Simulation summary

Compound, Symmetry, Case, Theory, Remark, Result
gas-phase dissociative ionization e⁻ + Co(vtms)(CO)(NO) → Co(vtms)(NO) + CO⁺ + 2 e⁻, -, vtms: vinyltrimethylsilane, r2SCAN-D4//ωB97X-D3(BJ), not checked against measurements, 0 K thermochemical threshold energy 15.84 eV
amorphous gallium-zinc oxide (1:1 Ga:Zn), -, "15 O atoms (those within 4 Å of the defect) at an O vacancy holding one H (charge -1; as H on metal; the missing O was bonded to 1 Ga and 3 Zn; nearest metals Zn at 1.7 Å, Ga at 1.7 Å, Zn at 1.8 Å, Zn at 2.1 Å and Zn at 3.7 Å)", DFT-r2SCAN, "not checked against measurements; a learned potential made the glass; it may ionize in a larger cell; metals trap two of the electrons; without the cell's charged background, about 0.2 eV higher per unit of positive charge", mean initial-state ΔE_B(O 1s) relative to the same atoms with no defect -0.16 eV
ZnInGaO4, "R3m, #160", "point defect Ge_In, modeled as ordered, q = +1 defects at 1E20/cm³, no phonon scattering by electrons or holes", PBEsol (partly with r2SCAN force constants) + T-matrix and Boltzmann transport, "the same calculation in r2SCAN missed its lab check on dopants that give free carriers; the defect's scattering is probably a little low; the real, disordered material conducts heat much less well", lattice thermal conductivity along the c axis at 300 K 15.8 W/(m·K)
"hydroxylated monoclinic HfO2(-111), with 2.3 terminal OH and 2.3 bridging OH per nm²", -, "C atom (in C4H10Ga; bonded to 3 H and C; 2.0 Å above the adsorbate-free surface's top heavy atom) of the adsorbed product of the step O-H* + GaEt3 → O-GaEt2* + C2H6, coverage 0.76 per nm²", PBEsol ΔSCF on r2SCAN+rVV10 geometries, not checked against measurements; the product may have lower forms, C 1s XPS chemical shift vs. C bonded to 3 H and one C in gaseous TEGa -0.83 eV
subsurface S interstitial at the Si-terminated NbSi2(10-12) surface, -, "S areal density 1.0 nm⁻², energetically preferred site between 2.15 and 4.3 Å deep", rev-vdW-DF2, "metastable, as a structure with a displaced host atom lies over 1 eV lower", "lowest of three vibrational eigenfrequencies with only the S atom free to move 238 1/cm; ν_mid(S) (middle of 3 modes, fixed host) 284 1/cm; frozen-host frequency of the hardest of the three vibrational modes of the sulfur atom 297 1/cm"
"F⁻ attack cleaving the Si-O bond of Si(C2H5)(CH3)2-OSiH3, a cluster model of a silylated oxide or low-k film, in water", -, "3 additional explicit H₂O, etchant at 1 mol L⁻¹, associative reaction path", PBE0-D3(BJ)/SMD//B3LYP-D4, this method missed its lab check; the change with temperature is unreliable, lg(k/s⁻¹) per bond from Eyring theory at 80 °C and c(etchant) = 1 mol/L -3.5
single adatom of Zn at a step of type A (square microfacet) on Ni(111), -, -, transition-state theory on r2SCAN+rVV10 with RPBE's prefactor, "this method missed its lab check on barriers; only a scale, as the barrier is under 3 kT", on-terrace surface-diffusion hopping rate per path at 25 °C 1.6e+11 s⁻¹; on-terrace surface-diffusion hopping rate per path at 100 °C 2.5e+11 s⁻¹; on-terrace surface-diffusion hopping rate per path at 250 °C 4.1e+11 s⁻¹; on-terrace surface-diffusion hopping rate per path at 400 °C 5.5e+11 s⁻¹
Hf0.5Zr0.5O2 (polar orthorhombic Pca2₁) doped with Lu on 6.25% of the cation sublattice and charge-balanced by vacancies on 1.56% of O sites, -, "ε = 0% (biaxial), (111) film, Hf15Zr15Lu2O63 SQS supercell, uniform P reversal, spacer and polar layers trading places", r2SCAN+rVV10, this method missed its lab check; real films switch at far lower fields, "intrinsic E_c from the steepest slope of the path (forward) 11.0 MV/cm; intrinsic coercive field from the maximum slope of the switching path, backward 10.1 MV/cm"